Computed values

amorphous InGaZnO4, O atom (bonded to 2 In, 1 Ga and 1 Zn; 3.08 Å from the defect) at an O vacancy holding two H (charge +2; as one H on metal and a hydroxyl; the missing O was bonded to 2 Ga and 1 Zn; nearest metals Ga at 1.8 Å, Ga at 1.9 Å, Zn at 2.5 Å, Zn at 3.9 Å and Ga at 3.9 Å)
functional: HSE06 on r2SCAN geometries
remark: such values missed their lab check; a learned potential made the glass
C_Q(¹⁷O): 2.81 MHz